DFT results

Formula & Space group & System & Functional & Remark & Result \\
\hline
MgPd2Cu & Fm-3m & (110) surface, 10.7 Å film & DFT-HSE06 & doubtful & electronic DOS in a window of about ±0.2 eV centered on the Fermi energy 0.187 states/eV per atom \\
Ti$_2$CrIr intermetallic & No. 123 & neutral $\mathrm{Ti_{Ir}}$, supercell size: 32 atoms & HSE03 & doubtful: the average over energy may be far from the value at the Fermi level itself, and can even change the other way & electronic DOS in a window of about ±0.4 eV centered on the Fermi energy 0.735 states/eV per atom \\